We ran r²SCAN ΔSCF on an In atom (neighbours O at 2.08, 2.12, 2.15, 2.17, 2.35 and 2.39 Å; nearest metal In at 3.07 Å) in amorphous multicomponent oxide with In, Ga and Zn cations in a mole ratio of 4:1:1 (pristine structure from quench run 5) (remark: not checked against measurements; a learned potential made the glass) and found that its In 3d core-level shift (CLS) from the mean In binding energy in the pristine film is -0.13 eV.
When the Hf_Si defect 5.0 Å beneath the Si/Ti-terminated (210) surface of TiSi (axis convention b < c < a) is calculated with rev-vdW-DF2 (remark: this method missed its lab check on pure metals), the substitutional formation energy E_form (Hf supplied by solid hafnium, Si removed to solid silicon) is 3.39 eV.
When an O atom (bonded to 2 Ga and 1 Zn; 3.09 Å from the defect) at an O vacancy (charge 0; the missing O was bonded to 2 Ga and 1 Zn; nearest metals Ga at 1.5 Å, Ga at 1.6 Å, Zn at 1.9 Å, Ga at 3.5 Å and Zn at 3.5 Å) in amorphous In-Ga-Zn oxide (In:Ga:Zn = 1:3:2) is calculated with LAK on r²SCAN geometries (remark: such values missed their lab check; a learned potential made the glass), the ¹⁷O quadrupolar coupling constant C_Q is 4.57 MHz.
We ran rev-vdW-DF2 on the reaction Ni(EtCp)2* → Ni(EtCp)* + (EtCp)* on Ni/Si-terminated NiSi(111) precovered with 2.6 N(CH3)2 per nm² (1.54 nm² cell) (remark: this method missed its lab check on clean surfaces' barriers; a lower path may have been missed; any barrier to entering the layer is left out; only an estimate, as no saddle converged) and found that its TS energy vs. gas-phase reactant is -0.16 eV.
We ran DD-PBE0 on HSE06 geometries on a sulfur-vacancy complex in α-Ge (at the measured lattice, charge -1, spin 1/2, about Cs symmetry, nucleus: Ge with 4 Ge at 2.45 to 2.51 Å, 4.44 Å from the atom with the most spin, mean of 2 alike) (remark: probably depends on the cell's size; sensitive to the k-mesh; the isotropic part lacks core polarization) and found that its isotropic component of the germanium-73 hyperfine tensor is -6.71 MHz and its uniaxial part (A∥ − A_iso)/2 of the Ge-73 hyperfine tensor is -0.84 MHz.
We ran r²SCAN with HSE06 band edges on K on Al's site in Al8SbAs7 [F-43m] (an ordered alloy, on the 16e site with 4 As neighbours at a mean 2.48 Å) (remark: a further charge may be stable) and found that its highest thermodynamically stable charge state is 0.00 e and its lowest stable charge state q is -2 e.
We ran r²SCAN+rVV10 on a top Ge atom (originally bonded to 5 O) carrying 4 acac (the surface has 4 H on its O atoms) on pristine rutile GeO2(110) (surface area of 1.43 nm² per cell) (remark: crowded by its periodic images; sensitive to the slab's thickness) and found that its net Bader charge on the Ge atom is 2.62 e, its total net charge on the ligands (Bader) is -2.47 e, its outward relaxation of the Ge atom is 3.47 Å, its shortest germanium–surface bond length is 1.93 Å and its remaining back-bond count of the Ge atom to the surface is 1.
When trisilylamine adsorbed on bare monoclinic HfO2(001) (intact molecule, surface coverage 0.95 nm^-2) is calculated with r²SCAN+rVV10 (remark: the surface is metastable, as it has a lower form; at best metastable, as a reacted form is lower in r2SCAN+rVV10; a bond of the surface opens), the length of the shortest adsorbate-to-surface Si-Hf bond is 2.94 Å, the length of the shortest adsorbate-to-surface H-Hf bond is 2.03 Å, the length of the shortest adsorbate-to-surface Si-O bond is 1.66 Å, the largest adsorption-induced change in Si-H bond length is 0.146 Å and the largest adsorption-induced change in Si-N bond length is -0.036 Å.
When Zn2SnO4 (P4122) with In replacing 6.25% of the Zn atoms, i.e. 1.5×10²¹ In atoms per cm³ (periodic dopant array (neutral), site among 6 O, lattice not relaxed for doping (undoped r2SCAN), site symmetry 2) is calculated with r2SCAN (remark: not checked against measurements; another form is close in energy, and other methods may prefer it), the lattice strain parallel to c on releasing the cell constraint is 0.649 %, the lattice strain ε⊥c for an unconstrained cell is 0.586 %, the dopant lattice expansion coefficient β = (Δa/a)/N is 3.93 Å3 and the calculated energy gap change attributable purely to doping-induced lattice strain is -0.077 eV.
When an In atom (bonded to 6 O; to 5 O without the defect; 3.71 Å from the defect) at an O vacancy holding one H (charge -1; as H on metal; the missing O was bonded to 2 In and 2 Zn; nearest metals Zn at 1.7 Å, In at 1.9 Å, Zn at 2.2 Å, In at 2.4 Å and Zn at 3.3 Å) in amorphous multicomponent oxide with In, Ga and Zn cations in a mole ratio of 3:1:1 is calculated with r2SCAN (remark: not checked against measurements; a learned potential made the glass; it may ionize in a larger cell; metals trap two of the electrons, and in HSE06 such forms are almost never as stable as charge +1; without the cell's charged background, about 0.2 eV higher per unit of positive charge; with the core hole its sign may differ), the initial-state ΔBE(In 1s) vs. the In mean in the defect-free film is 0.05 eV and the initial-state ΔBE(In 1s) vs. the same atom without the defect is 0.08 eV.
We ran HSE06 on r²SCAN geometries on an O atom (bonded to 3 In and 1 Ga; 3.69 Å from the defect) at interstitial H (charge +1; as a hydroxyl; nearest metals Ga at 2.4 Å, In at 2.6 Å, In at 2.7 Å, In at 3.4 Å and In at 3.6 Å) in amorphous InGaO_x (In/Ga = 3/1) (remark: such values missed their lab check; a learned potential made the glass) and found that its ¹⁷O quadrupolar coupling constant C_Q is -2.57 MHz.
We ran r²SCAN+rVV10//rev-vdW-DF2 on CH3CHI adsorbed on (CH3)3CN-precovered Mo(110) with 2.9 (CH3)3CN per nm² (in-plane cell area 1.75 nm²) (remark: the same calculation in rev-vdW-DF2 missed its lab check on clean surfaces) and found that its formation energy referenced to gas-phase CH4, HI and H2 is 2.54 eV.
We ran r2SCAN on an O atom (of a hydroxyl; neighbours In at 2.23 Å (which has 6 O), In at 2.26 Å (5 O), In at 2.40 Å (6 O); H at 0.984 Å; 0.98 Å from the defect) at interstitial H (charge +1; as a hydroxyl; nearest metals Ga at 2.5 Å, In at 2.6 Å, In at 2.6 Å, In at 2.8 Å and Zn at 3.2 Å) in amorphous In-Ga-Zn oxide (In:Ga:Zn = 2:3:1) (remark: not checked against measurements; a learned potential made the glass; includes a lasting rearrangement of the glass; without the cell's charged background, about 0.2 eV higher per unit of positive charge; with the core hole its sign may differ) and found that its initial-state ΔBE(O 1s) vs. the O mean in the defect-free film is 0.86 eV and its initial-state ΔBE(O 1s) vs. the same atom without the defect is 1.25 eV.
We ran PBEsol on HSE06 geometries on a magnesium vacancy next to boron on the magnesium site in rock-salt MgO (spin-1/2 center with charge 0, near-Cs symmetry) (remark: HSE06, which gave the structure, may spread the hole too far) and found that its combined contribution of all boron atoms to the net spin magnetisation is 0.00 electrons, its combined contribution of all magnesium atoms to the net spin magnetisation is -0.01 electrons and its combined contribution of all oxygen atoms to the net spin magnetisation is 1.01 electrons.
We ran RPBE//r²SCAN+rVV10 on the reaction TaCl5 → TaCl4* + Cl* (dissociative adsorption) on bare Rh(111) (0.99 nm² cell) (remark: r2SCAN+rVV10 missed its lab check on barriers; its electronic state is in doubt; r2SCAN+rVV10's magnetism here may be an artefact) and found that its activation energy from the adsorbed state is 0.02 eV, its ETS − E(separated reactants) is -0.63 eV and its reverse barrier height Eb,rev is 0.38 eV.
When AlH(CH3)2Cl* + RuCl(CO)3* → Al(CH3)2Cl* + RuHCl(CO)3* on RuAl(110) (Al/Ru termination) is calculated with harmonic transition-state theory on RPBE//rev-vdW-DF2 (remark: the path's real top is probably higher; only an estimate, as no saddle converged), the common logarithm of the rate constant of the forward reaction in s⁻¹ per site, at 200 °C and unit coverages is 0.1, the common logarithm of the rate constant of the forward reaction in s⁻¹ per site, at 300 °C and unit coverages is 2.6, the common logarithm of the rate constant of the forward reaction in s⁻¹ per site, at 400 °C and unit coverages is 4.3 and the log10 of the reverse rate coefficient in s⁻¹ per surface site at 300 °C, for unit coverages of the reacting species is 2.4.
When the fluorine interstitial next to niobium on the zirconium site in m-ZrO2 (charge -1, spin 1/2, about C1 symmetry, nucleus: Zr with 7 O at 2.06 to 2.24 Å, 3.42 Å from the atom with the most spin) is calculated with r²SCAN on HSE06 geometries (remark: not checked against measurements), the e²qQ/h (⁹¹Zr) is -26.0 MHz.
When (Sr, Zr) co-substituted perovskite BaTiO3 (1 Sr on Ba sites and 1 Zr on Ti sites per 8 formula units) (single quasirandom supercell with R3m symmetry at zero stress) is calculated with r²SCAN+rVV10 (remark: not checked against measurements), the ⟨Zr–X⟩ bond length is 2.084 Å, the smallest nearest-neighbor distance around Zr is 2.064 Å, the Zr effective coordination number is 6, the largest Zr displacement magnitude u_max from ideal positions is 0.06 Å and the largest O displacement magnitude u_max from ideal positions is 0.09 Å.
We ran r²SCAN-D4/SMD//B3LYP-D4 on the aqueous cleavage of the Ga-O bond of GaF2(H2O)-OGa(OH)2(H2O) (a cluster model of Ga2O3) by HF with H3O⁺ (3 further explicit waters, etchant at 1 mol/L, its parts already together, an alternative to the lowest path found, a path on which the metal first binds the new group) (remark: this method missed its lab check; the metal has fewer neighbors than in many solids, so may react far more easily than its film; the metal may hold too few waters; ωB97M-V's barriers on metals are below measured ones; forms with a further bridge, which can be much lower, were left out) and found that its activation free energy at 25 °C (largest rise from the reactants or any earlier minimum) is 46.7 kJ mol⁻¹.
We ran HSE06 on an O vacancy (charge +1; the missing O was bonded to 2 In and 2 Zn; nearest metals In at 1.8 Å, Zn at 1.8 Å, Zn at 2.4 Å, In at 2.4 Å and Zn at 3.7 Å) in amorphous multicomponent oxide with In, Ga and Zn cations in a mole ratio of 2:1:3 (remark: not checked against measurements; a learned potential made the glass; it may ionize in a larger cell) and found that its energy relative to the average of the two neighboring charge states (positive if this form is never stable) is 0.82 eV.
We ran HSE06 ΔSCF on r²SCAN+rVV10 geometries on an N atom (in C2H8NSi; bonded to 2 C and Si) of reacted SiH3(NMe2) (split into C2H8NSi (on O) and H (on Si)) on dried amorphous SiO2, with strained, exposed Si and 1.4 free OH per nm² (coverage 0.69 per nm²) (remark: not checked against measurements; one small patch, and a learned potential made the glass; the surface is metastable, as it has a lower form; other products may be lower) and found that its core-level N 1s binding-energy shift (relative to N bonded to 2 C and Si in gaseous SiH3(NMe2)) is -0.02 eV.
When Ga interstitial near the amorphous Al2O3/amorphous InGa3Zn2O8 interface (6.8 Å into the amorphous InGa3Zn2O8 from interface 1, bonded to 4 O at charge +3, bonded to 1 In + 3 O at charge +1) is calculated with HSE06 (remark: one site in one model; shallow levels aren't counted), the charge state stable throughout the band gap of amorphous InGa3Zn2O8 is 3 e.
When an O atom (bonded to 4 In; 3.27 Å from the defect) at an O vacancy (charge +2; the missing O was bonded to 4 In; nearest metals In at 2.1 Å, In at 2.1 Å, In at 2.6 Å, In at 3.0 Å and In at 3.5 Å) in glassy In2O3 is calculated with LAK on r²SCAN geometries (remark: such values missed their lab check; a learned potential made the glass), the ¹⁷O quadrupolar coupling constant C_Q is 2.19 MHz.
When the reaction HfCp(NMe2)3 → Hf(C5H5)(NMe2)2* + NMe2* (dissociative adsorption) on Si(100)-p(2×2) with tilted dimers and no adsorbates (A = 1.18 nm² per surface cell) is calculated with HSE06-D3(BJ)//r²SCAN+rVV10 (remark: not checked against measurements), the adsorption energy before reaction (negative if bound) is -2.36 eV.